Calculated properties

* Ba6Sr (R-3m, #166): r2SCAN meta-GGA elastic constant (C11) 20.1 GPa, elastic constant (C12) 4.1 GPa, elastic constant (C13) 2.7 GPa, elastic constant (C33) 21.1 GPa, elastic constant (C44) 5.8 GPa, elastic constant (C14) 3.4 GPa